Calculated properties

a mean-field microkinetic model on optB88-vdW//rev-vdW-DF2 (worse than guessing on published processes) run on thermal ALD of Ru on Ru(10-11) from Ru(Me-amd)2(CO)2, then N2H4, doses: 10 Pa for 2 s then 100 Pa for 10 s, with 5 s purges, Me-amd: N,N'-dimethylacetamidinate (remark: this model missed its lab check; the precursor already loosens a ligand as it lands; the model has no sink for the precursor's carbon, so any that stays limits growth; no growth of Ru, with solid C favoured; that may be false, as this functional puts deposition too far uphill) finished: net Ru gain per ALD cycle at a substrate temperature of 100 °C = 0.00 atoms/nm², net Ru gain per ALD cycle at a substrate temperature of 200 °C = 0.00 atoms/nm²